Computed values

GGA-PBEsol gives LiMgPtSb [F$\bar{4}$3m, #216] a DOS within ~0.2 eV of E$_F$ of 0.123 states/eV per atom, a VRH shear modulus G of 34.31 GPa, a VRH Young's modulus of 91.72 GPa, an elastic stiffness constant C$_{11}$ of 113.2 GPa, an elastic stiffness constant C$_{12}$ of 83.91 GPa and an elastic stiffness constant C$_{44}$ of 59.95 GPa.

PBEsol+SOC gives Ti$_4$NbCu$_3$ [P4/mmm, #123] a DOS within ~0.2 eV of E$_F$ of 1.191 states/eV per atom, a maximum local spin moment of 0.666 Bohr magnetons and a magnitude of the largest atomic orbital magnetic moment of 0.005 Bohr magnetons.

HSE predicts that Ni4BGe [P4/mmm] has a DOS within ~0.2 eV of E$_F$ of 0.256 states/eV per atom.

HSE predicts that Zr6RuSe [P-1] has a DOS within ~0.2 eV of E$_F$ of 0.434 states/eV per atom.

vdW-DF-cx gives Co$_3$Sb [Pm$\bar{3}$m, #221] a wavenumber of the lowest-lying optical phonon at the Brillouin zone centre (negative if imaginary) of 154.5 cm⁻¹.

GGA-PBEsol gives In3GaP4 [R-3m] (at 1.5 GPa) (remark: doubtful) a DOS within ~0.2 eV of E$_F$ of 0.468 states/eV per atom.

SevenNet-0 (machine-learned potential) predicts that TiAlCu$_3$ [R3m, #160] (ordered R3m structure with 50% unlike-atom pairs) has a heat of formation of -0.21 eV/atom.

PBEsol+DMFT gives Ni3Sb4 [C2/m] a largest screened d-shell local moment in the paramagnetic phase of 0.058 Bohr magnetons, a largest instantaneous d-shell magnetic moment of 0.965 Bohr magnetons and a m*/m$_{band}$ of 1.183.

HSE gives MnNi$_6$In [P4/mmm, #123] a DOS within ~0.2 eV of E$_F$ of 0.180 states/eV per atom, a spin polarization near E$_F$ of -2.62 % and a maximum local spin moment of 3.905 Bohr magnetons.

PET-MAD-S 1.6 (machine-learned potential) gives Mg2PbZn2Te5 [I-4m2] a volume of 33.9 Å³/atom.

r²SCAN+rVV10 gives SnZn$_4$Se$_4$Te [R3m, #160] a volume of 20.9 Å³/atom.

DFT-LDA gives W$_2$Mo$_2$SSe$_7$ [P3m1, #156] a theoretical VBM–CBM gap of 0.54 eV.

r²SCAN predicts that CuAgCdSiSe2Te2 [P1] has a ρ$_{calc}$ of 5.636 g/cm³, a ⟨d$_{NN}$⟩ of 2.472 angstrom, a cell parameter a of 6.031 angstrom, a b of 6.062 angstrom, a unit-cell parameter c of 7.157 angstrom and an avg. NN distance at the Si site (4 neighbors) of 2.426 angstrom.

PET-OMAD-S (machine-learned potential) predicts that Mg$_5$Sc$_3$ [Cmmm, #65] (remark: without LO-TO splitting) has a top zone-centre optical mode of 259 cm⁻¹.

GGA-PBEsol gives Pt$_4$NiAl$_2$Ru$_3$ [Amm2, #38] a heat of formation of -0.34 eV/atom.

r²SCAN+D3(BJ) predicts that C5N4 [R3c] (+6.75% shear strain between [1-100] and [11-20]) (remark: doubtful) has a conduction-band effective mass of 2.03 mₑ.

r²SCAN+rVV10 predicts that Ge$_3$O$_4$ [Pbam, #55] (remark: doubtful: it includes the strain energy of another functional's geometry) has a heat of formation of -1.48 eV/atom.

MEAM (force field) gives Mn$_5$CoNi [R3m, #160] (+1% equibiaxial strain in (0001)) a volume of 12.2 Å³/atom.

DFT-LDA predicts that Re$_2$Se$_3$Te [P$\bar{6}$m2, #187] has a theoretical VBM–CBM gap of 0.00 eV.

vdW-DF3-opt1 predicts that Cs$_2$TeCl$_4$I$_2$ [I4/m, #87] has a K$_0$ of 16 GPa.

r²SCAN gives Sn5C4O [Immm] (-1.5% biaxial strain in the (001) plane) a volume of 13.6 Å³/atom.

HSE predicts that RuAsP [P2/m, #10] has a cell parameter a of 5.246 angstrom, a b of 2.914 angstrom, a unit-cell parameter c of 6.030 angstrom, a ρ$_{calc}$ of 7.459 g/cm³, a ⟨d$_{NN}$⟩ of 2.364 angstrom and a β (conventional cell) of 91.71 °. Experimentally, RuAsP (loellingite, Pnnm) has a density of 7.41 g/cm³ (298 K).

Stillinger-Weber (force field) predicts that Cd$_5$Hg$_2$Te$_7$ [R3m, #160] (-1.5% equibiaxial strain in (0001)) has a volume of 33.3 Å³/atom.

r²SCAN predicts that Al$_5$N$_3$PAs [Imm2, #44] (+1% equibiaxial strain in (010)) has a volume of 14.2 Å³/atom.